Calculated properties

| Compound | Case | Theory | Remark | ΔE$_{des}$ of the etch product [eV] |
|---|---|---|---|---|
| (111) CaF$_{2}$ | reaction CaCl* + F* → Ca vacancy + CaFCl(g) at a top Ca atom (originally bonded to 7 F), 1.52 nm^2 surface supercell | rev-vdW-DF2//r²SCAN+rVV10 | not checked against measurements | 5.86 |
| fluorinated β-Ga2O3(010), with 11.6 F per nm² | reaction GaCl* + 2 F* → Ga vacancy + GaF2Cl(g) at a top Ga atom (originally bonded to 3 F and 2 O), 1.37 nm² cell | HSE06-D3(BJ)//r²SCAN+rVV10 | not checked against measurements; the surface is metastable, as it has a lower form | 4.41 |